First-principles data

## V_O near the SiO₂/4H-SiC(112̄0) interface, distance to interface 2 = 3.0 Å, in a-SiO₂, Si coordination number 2
HISS results
remark: one site in one model; the same calculation in HSE06 missed its lab check
(+2/0) charge transition level above the VBM of 4H-SiC: 0.42 eV